Calculated properties

## Ta2MoAlN2 in P4/nmm, Ga_Al, 1/8 substitution
r2SCAN results
lattice constant a: 3.068 angstrom
c lattice constant: 15.57 angstrom
⟨dNN⟩ at the dopant site: 2.482 angstrom
ΔV/V (per-atom volumes): 0.235 %